OH-terminated amorphous SiO2 (4.1 OH nm⁻²), reaction O-[C3H9Si]* + RuCpEt(CO)2 → O-Ru(C5H5)(CO)2* + [C3H9Si]Et (RuCpEt(CO)2 = dicarbonyl(cyclopentadienyl)(ethyl)ruthenium) at a full inhibitor layer of (dimethylamino)trimethylsilane (bound by SiMe3(NMe2) + H* → SiC3H9* + C2H7N; 2.8 per nm²), less one molecule per cell,, surface cell area 1.45 nm² by rev-vdW-DF2//r2SCAN+rVV10 (remark: not checked against measurements; from a constrained structure, not a true saddle; one patch of a glass that a learned potential made; the slab has a lower form) => ΔETS (vs. separated reactants) 4.54 eV, ΔE‡ (from the adsorbed state) 5.21 eV